| formula | system | functional | remark | result |
|---|---|---|---|---|
| pristine Ta(110) | ordered monolayer of the sulfonic acid C18H38O3S (R-SO3H → RSO3* + ½ H2, R = octadecyl), surface density 5.21 molecules per nm², 2 in each cell | rev-vdW-DF2 | - | number of gauche defects in the chains 0 per cell; ⟨N_bonds⟩ (molecule–surface) 3 per molecule; avg. bond length, adsorbate O to substrate Ta 2.29 Å |
| bare Nb(110) | ordered monolayer of the carboxylic acid C11H5F17O2 (R-COOH → RCOO* + ½ H2, R = 1H,1H,2H,2H-perfluorodecyl), 3.26 molecules per nm², 1 per cell | rev-vdW-DF2 | a carboxylate has bent over, and binds through its carbon too | number of gauche defects in the chains 0 per cell; ⟨N_bonds⟩ (molecule–surface) 6 per molecule; avg. bond length, adsorbate O to substrate Nb 2.14 Å; avg. bond length, adsorbate C to substrate Nb 2.42 Å |
| clean β-Ga2O3 (010) surface | ordered monolayer of the sulfonic acid C12H26O3S (R-SO3H → RSO3* + H*, R = dodecyl, H* on a surface anion), surface density 2.91 molecules per nm², 2 in each cell | rev-vdW-DF2 | - | number of gauche defects in the chains 0 per cell; ⟨N_bonds⟩ (molecule–surface) 1.5 per molecule; avg. bond length, adsorbate O to substrate Ga 1.92 Å |
| clean NiAl(110) | ordered monolayer of the alcohol C12H26O (R-OH → RO* + ½ H2, R = dodecyl), surface density 3.46 molecules per nm², 2 in each cell | rev-vdW-DF2 | - | number of gauche defects in the chains 0 per cell; ⟨N_bonds⟩ (molecule–surface) 2.5 per molecule; avg. bond length, adsorbate O to substrate Al 1.95 Å; O–Ni adsorption bond length (O of the molecule, Ni of the surface) 2.25 Å |